DFT results

compound	space group	theory	harmonic average of the effective mass of holes over crystal directions [mₑ]	G_Hill [GPa]	polycrystalline Young's modulus (Hill) [GPa]	c11 [GPa]	c12 [GPa]
InScN2	I-42d, tetragonal	DFT (PBEsol)	1.633	44.06	119.8	172.4	122.9